Simulation summary

compound; space group; system; functional; result
vanadium(II) sulfide; P-6m2; -; PBEsol+DMFT; "largest long-lived d-shell local moment in the paramagnetic state 0.259 Bohr magnetons; largest instantaneous d-shell magnetic moment 1.879 Bohr magnetons; ratio of the quasiparticle effective mass to the band mass 1.308"
Zr6VSb2; P31m; Pb substituting for Sb, 1 in 6; PBEsol+DMFT; "largest long-lived d-shell local moment in the paramagnetic state 0.278 Bohr magnetons; largest instantaneous d-shell magnetic moment 1.928 Bohr magnetons"
W2Rh3Co3; P-6m2; neutral missing tungsten atom (site 2 of 2), supercell size: 24 atoms; PBEsol+DMFT; "largest long-lived d-shell local moment in the paramagnetic state 0.624 Bohr magnetons; largest instantaneous d-shell magnetic moment 1.592 Bohr magnetons"
TiRhCo4; F-43m; -; PBEsol+DMFT; "largest long-lived d-shell local moment in the paramagnetic state 0.620 Bohr magnetons; largest instantaneous d-shell magnetic moment 1.605 Bohr magnetons"